Simulation summary

Ag1 Pd2 Zn1 [#123], started as Cmmm | rMS-RPBEl | formation energy per atom: -0.28 eV atom⁻¹
C4H9NO2S [#2] | SCAN+rVV10 | calculated band gap: 4.76 eV
C6 Si5 Sn1 [#115] | SCAN (remark: doubtful: it includes the strain energy of another functional's geometry) | formation energy per atom: -0.08 eV atom⁻¹
Cs1 F6 In1 Zn1 [#149] | HSE06 | calculated band gap: 6.69 eV
Mn8 Ta3 Ti1 W4 [#221] | PET-OMat-S (machine-learned potential) | B0: 245 GPa
CaMgO2 [Pmmn] | revTPSS | hole effective mass (harmonic mean over directions): 0.879 m_0
C6H12Cl2HgN4S3 [P-1] | rVV10 (remark: doubtful: the cell isn't fully relaxed) | electron effective mass m*: 1.77 m_0
potassium metaaluminate [#61], -0.8% biaxial strain in the (001) plane | DD-r2SCANH | calculated minimum direct band gap: 8.264 eV